Formula & Space group & System & Functional & Remark & Result \\
\hline
Rh & Fm-3m, no. 225 & Rh-site Co at the (111) ISF & r2SCAN meta-GGA & not checked against measurements; this method probably overstates the magnetism & E_seg at the site nearest the fault plane, negative for binding -0.124 eV \\
Pt & Fm-3m, no. 225 & Mo_Pt at the unstable stacking fault along the 1/6[11-2] slip path on (111) & r2SCAN meta-GGA & not checked against measurements; the reference site may not be converged & E_seg at the site nearest the fault plane, negative for binding -0.032 eV; E_seg at the most stable site near the fault, negative for binding -0.045 eV; change in fault energy per 1% of sites, estimated for a dilute random solid solution -5.5 mJ/m² \\
GaSb & F-43m, no. 216 & Sb-site O at the (111) ISF, in the q = +1 charge state & r2SCAN meta-GGA & not checked against measurements & dopant segregation energy at the site closest to the fault plane, taken from the side of the polar fault with the lower dopant energy, negative values meaning segregation is favored -0.033 eV \\
Ti & P63/mmc, no. 194 & Pd_Ti at the unstable stacking fault along the 1/3[-12-10] slip path on (10-10) & RPBE on r²SCAN geometries & not checked against measurements & E_seg at the site nearest the fault plane, negative for binding -0.042 eV; E_seg at the most stable site near the fault, negative for binding -0.275 eV \\
CdS & P63mc, no. 186 & As substituting for S at the I2 intrinsic stacking fault on (0001), in the q = -1 charge state & PBEsol on r²SCAN geometries & not checked against measurements & dopant segregation energy at the site closest to the fault plane, taken from the side of the polar fault with the lower dopant energy, negative values meaning segregation is favored 0.018 eV; minimum segregation energy over sites near the planar fault, for the side of the polar fault on which the defect has the lower energy, negative if bound to the fault -0.005 eV \\
Si & Fd-3m, no. 227 & Si-site Te at the (111) ESF, in the q = 0 charge state & HSE06 on r²SCAN geometries (VASP) & not checked against measurements & E_seg at the site nearest the fault plane, negative for binding -0.069 eV; E_seg at the most stable site near the fault, negative for binding -0.109 eV \\
ZnO & P63mc, no. 186 & S substituting for O at the I2 intrinsic stacking fault on (0001), in the q = 0 charge state & HSE06 on r²SCAN geometries & not checked against measurements & E_seg at the site nearest the fault plane, negative for binding -0.108 eV \\
SiC & F-43m, no. 216 & He interstitial at the (111) CTB, rotational twin, defect charge q = 0 & PBEsol on r²SCAN geometries & not checked against measurements & segregation energy at the lowest-energy site in the fault (negative = bound) -0.533 eV \\
P substituting for one Al atom at a depth of 2.9 Å in Al-terminated NiAl(100) & - & - & r²SCAN+rVV10 on rescaled rev-vdW-DF2 geometries & the same calculation in rev-vdW-DF2 missed its lab check on pure metals; reference state: run without spin, though it may be magnetic & ΔE_seg (this site minus the equivalent site at 5.7 Å depth) 0.16 eV \\
I in place of one N atom in the top plane of the TiN(100) surface & - & I displaced from the lattice site after relaxation & BEEF-vdW on rescaled rev-vdW-DF2 geometries & the same calculation in rev-vdW-DF2 missed its lab check on pure metals; run without spin, though it may be magnetic; reference state: run without spin, though it may be magnetic & ΔE_seg (this site minus the equivalent site at 4.3 Å depth) -10.82 eV \\
Ir & Fm-3m & Bi on Ir's site at the intrinsic stacking fault on (111) & RPBE on r²SCAN geometries & not checked against measurements & E_seg at the site nearest the fault plane, negative for binding -0.308 eV \\
Ta & Im-3m, no. 229 & substitutional Sb solute on the Ta site at a coherent (112) twin boundary, laterally displaced from the ideal structure & PBEsol on r²SCAN geometries & not checked against measurements; the reference site may not be converged & E_seg at the site nearest the fault plane, negative for binding -0.130 eV \\
ScAl3 & Pm-3m, no. 221 & Ni_Al at the (111) APB, 1/2[1-10] translation across the fault plane & PBEsol on rescaled r²SCAN geometries (VASP) & not checked against measurements & E_seg at the site nearest the fault plane, negative for binding 0.277 eV; E_seg at the most stable site near the fault, negative for binding 0.127 eV \\
Ag incorporated at one Si lattice site in the surface plane of CoSi(100) with mixed Co–Si termination & - & - & rev-vdW-DF2 & this method missed its lab check on pure metals & ΔE_seg (this site minus the equivalent site at 4.4 Å depth) -1.19 eV \\
InP & F-43m, no. 216 & Sn_In at the (110) APB, after shear displacement parallel to the boundary plane, starting from the ideal structure, defect charge q = +1 & HSE06 on r²SCAN geometries & not checked against measurements; the reference site may not be converged & E_seg at the site nearest the fault plane, negative for binding -0.331 eV \\
Ru & P63/mmc, no. 194 & Ir substituting for Ru at the I2 intrinsic stacking fault on (0001) & RPBE on r²SCAN geometries & not checked against measurements & E_seg at the site nearest the fault plane, negative for binding -0.098 eV \\
Al & Fm-3m & interstitial F at the coherent twin boundary on (111) & r²SCAN (VASP) & not checked against measurements & segregation energy at the lowest-energy site in the fault (negative = bound) -0.024 eV \\
Ge & P63/mmc, no. 194 & Ga substituting for Ge at the I3-type (T2) stacking fault on the (0001) plane, in the q = -1 charge state & r²SCAN (VASP) & not checked against measurements & E_seg at the site nearest the fault plane, negative for binding -0.008 eV; E_seg at the most stable site near the fault, negative for binding -0.010 eV \\
Al in place of one Rh atom 2.3 Å below the Al/Rh-terminated RhAl(110) surface & - & - & rev-vdW-DF2 & this method missed its lab check on pure metals; reference state: run without spin, though it may be magnetic & ΔE_seg (this site minus the equivalent site at 4.3 Å depth) -0.82 eV \\
Os & P63/mmc, no. 194 & interstitial helium atom at an I₂-type stacking fault on (0001) & r2SCAN meta-GGA & not checked against measurements & segregation energy at the lowest-energy site in the fault (negative = bound) -0.529 eV \\
InAs & F-43m, no. 216 & Ca_In at the (110) APB, after shear displacement parallel to the boundary plane, starting from the ideal structure, defect charge q = -1 & r2SCAN meta-GGA & not checked against measurements; the reference site may not be converged & E_seg at the site nearest the fault plane, negative for binding 0.736 eV; E_seg at the most stable site near the fault, negative for binding -0.139 eV \\
substitutional B on the Si site 0.6 Å below the Ni-terminated δ-Ni2Si(100) surface & - & c > a > b cell setting & RPBE on rescaled rev-vdW-DF2 geometries & the same calculation in rev-vdW-DF2 missed its lab check on pure metals & ΔE_seg (this site minus the equivalent site at 3.5 Å depth) 0.28 eV \\
AlAs & F-43m, no. 216 & V_As at the (111) ISF, in the q = +1 charge state & r2SCAN meta-GGA & not checked against measurements & dopant segregation energy at the site closest to the fault plane, taken from the side of the polar fault with the lower dopant energy, negative values meaning segregation is favored -0.004 eV \\
InN & P63mc, no. 186 & substitutional Sn on the N site at the (10-10) IDB*, in the q = -1 charge state & HSE06 on r²SCAN geometries & not checked against measurements & E_seg at the site nearest the fault plane, negative for binding 0.192 eV; E_seg at the most stable site near the fault, negative for binding 0.010 eV \\
Mo & Im-3m & P on Mo's site at the top of the slip by 1/2[1-11] on (110) & r2SCAN meta-GGA & not checked against measurements; the reference site may not be converged & E_seg at the site nearest the fault plane, negative for binding -1.001 eV; change in fault energy per 1% of sites, estimated for a dilute random solid solution -46.1 mJ/m² \\
GaAs & F-43m, no. 216 & substitutional Sb solute on the As site at a coherent (111) twin boundary, rotational twin, defect charge q = 0 & PBEsol on rescaled r²SCAN geometries (VASP) & not checked against measurements & E_seg at the site nearest the fault plane, negative for binding -0.015 eV \\
Sb in place of one Ta atom 1.2 Å below the Si-terminated TaSi2(10-12) surface & - & Sb relaxes off the site & rev-vdW-DF2 & this method missed its lab check on pure metals; reference state: metastable, as a structure with a displaced host atom lies lower & ΔE_seg (this site minus the equivalent site at 4.2 Å depth) -3.46 eV \\
GaN & P63mc & Mn on Ga's site at the inversion domain boundary of the type IDB* on (10-10), charge -1 & HSE06 on r²SCAN geometries & not checked against measurements & E_seg at the site nearest the fault plane, negative for binding -0.077 eV \\
Cu & Fm-3m & interstitial N at the extrinsic stacking fault on (111) & RPBE on r²SCAN geometries & not checked against measurements & segregation energy at the lowest-energy site in the fault (negative = bound) -0.118 eV \\
AlN & P63mc, no. 186 & substitutional Bi on the N site at the (10-10) IDB*, in the q = 0 charge state & r2SCAN meta-GGA & not checked against measurements & E_seg at the site nearest the fault plane, negative for binding 0.186 eV; E_seg at the most stable site near the fault, negative for binding -0.065 eV \\
Cl_Ti in C49-TiSi2(021) (Si termination, site depth 4.2 Å) & - & axes a < c < b, Cl relaxes off the site & BEEF-vdW on rescaled rev-vdW-DF2 geometries & the same calculation in rev-vdW-DF2 missed its lab check on pure metals; the real surface would probably be partly covered by its own adatoms; reference state: a host atom moved far off its site & ΔE_seg (this site minus the equivalent site at 4.5 Å depth) 0.80 eV \\
AlP & F-43m & Sb on Al's site at the intrinsic stacking fault on (111), charge 0 & HSE06 on r²SCAN geometries (VASP) & not checked against measurements & E_seg at the site nearest the fault plane, negative for binding -0.218 eV \\